Simulation summary

Task: estimate the harmonic transition-state theory on optB88-vdW//rev-vdW-DF2 result for the reaction Rh(C2H4)2(Cp)* → Rh(C2H4)2* + (Cp)* on Rh(211) precovered with 1.7 (Cp) per nm² (periodic surface cell of 1.78 square nanometres) (remark: the same calculation in rev-vdW-DF2 missed its lab check on clean surfaces' barriers; the saddle has no imaginary mode on a rigid slab; the search may have missed a lower arrangement of the layer; the saddle is mainly another motion than the bond's breaking; may be too fast, as any rise to the separated fragments isn't counted).
Answer: decadic logarithm of the reactive sticking coefficient at 300 °C in the absence of blocking by the layer 0.0